With M06-2X, we obtain for Sn2PtS6 (space group P-3m1) a calculated band gap of 4.05 eV.
Calculations on half-Heusler TiCoAs with LDA yield an average volume per atom of 13.8 Å3/atom.
With r2SCAN, we obtain for MgCdY6In4 (space group P4/mmm) a lowest optical phonon frequency at Γ (imaginary shown as negative) of 41.04 cm⁻¹.
Calculations on MnI₃ (space group P6₃/mcm, hexagonal) (udud magnetic order) with r²SCAN+rVV10 yield a maximum local spin moment of 4.045 μB and an energy relative to the solution from a ferromagnetic initial guess of 55.69 meV per Mn atom.
Calculations on AsTe (space group Fm3̄m, cubic) (uniaxially strained by -1% along [001]) with PBEsol+SOC yield an average volume per atom of 24.9 Å3/atom.
Calculations on Cu₃Ni₂AgIn₂ (space group R3m, rhombohedral) with SevenNet-0 (machine-learned potential) (remark: without LO-TO splitting) yield a top zone-centre optical mode of 189 cm⁻¹.
With HSE06+D3(BJ), we obtain for GeSbSe (space group C2/m, monoclinic) a calculated band gap of 0.57 eV.
With PBEsol, we obtain for In₅Ga₂Sb₇ (space group R3m, rhombohedral) an E_form of -0.07 eV atom⁻¹.
Calculations on CuCoSe₂ (space group P4̄m2, tetragonal) with r²SCAN+rVV10 (remark: not the ground state; doubtful) yield a bulk modulus K of 28 GPa.
With PBEsol, we obtain for Hf₃Ta₃Si₄ (space group Amm2, orthorhombic) (uniaxially strained by +2% along [100]) a near-Fermi-level density of states (DOS, window half-width ≈ 0.2 eV) of 0.309 states/eV per atom, an E_strained − E_unstrained of 3.825 meV atom⁻¹ and an axial stress under uniaxial loading (tensile positive) of 3.911 GPa.
Calculations on VRu2Ga (space group P4/mmm) with MS0 yield a near-Fermi-level density of states (DOS, window half-width ≈ 0.4 eV) of 0.363 states/eV per atom and a ΔE relative to the Fm3̄m configuration of 80.26 meV atom⁻¹.
With PBEsol, we obtain for Ti2Si2MoC5 (space group P3m1) a near-Fermi-level density of states (DOS, window half-width ≈ 0.2 eV) of 0.399 states/eV per atom.